DFT results

Y6PtTe3S2 (C2/m) by r2SCAN+rVV10 => average interband ε₂ between 800 and 2500 nm 21
SrAuBi2 (Cmcm) by r2SCAN+rVV10 => average interband ε₂ between 800 and 2500 nm 33